Compound	Space group	Case	Functional	Remark	Result
FeMoCoPt	P4/nmm	1 + 1 superlattice	LAK	doubtful	cell volume per atom 14.1 A^3/atom
VMo2Si3C6	P3m1	-	PBEsol	-	enthalpy of formation 0.18 eV atom⁻¹
lanthanum silver oxide LaAgO2	P2/c	-	HSE06	-	density ρ 6.327 g/cc; mean nearest-neighbor separation 2.246 Å; lattice parameter along the a axis 3.817 Å; cell parameter along the b axis 8.597 Å; c lattice constant 5.790 Å; lattice angle β of the conventional cell 129.6 °
calcium tin oxide Ca6Sn2O	P-3m1	-	MACE-MPA-0 (machine-learned potential)	-	cell volume per atom 26.6 A^3/atom
Nb6CoRh intermetallic	Pm-3	1/1 superlattice	r2SCAN	-	density ρ 8.982 g/cc; mean nearest-neighbor separation 2.614 Å; lattice parameter along the a axis 5.104 Å; average distance between Rh and its 12 nearest neighbours 2.857 Å; average distance between Co and its 12 nearest neighbours 2.849 Å
Nb4Mn3Fe intermetallic	Pmmm	-	PBEsol	-	DOS near EF (about ±0.4 eV) 0.711 states/eV per atom; spin polarisation near the Fermi level 22.76 %; largest single-site spin moment (m_max) 0.826 Bohr magnetons
Ca2Mg4Se3S3	P2/m	1 + 1 superlattice	LDA	-	calculated band gap 2.39 eV
Rh4Cu intermetallic	I4/mmm	-	r2SCAN	-	cell volume per atom 13.4 A^3/atom